crystal & system & theory & remark & built-in voltage Vbi (top minus bottom electron barrier, D = 0) [V] \\
\hline
short-circuited TiN(111)/Hf₀.₅Zr₀.₅O₂(001)/TiN(111) capacitor with a polar Pca2_1 film and Ti-terminated electrodes & 8 cation planes thick, ordered alloy, rock-salt TiN strained to fit the film, abrupt single-domain model, polarization counted from cubic fluorite, with La in place of all the outermost cations and 1/2 O removed for each outermost cation at its top interface & PBEsol on r²SCAN+rVV10 geometries & not checked against measurements; sensitive to spin; such voltages were far off in lab checks, mostly with the wrong sign & 0.84 \\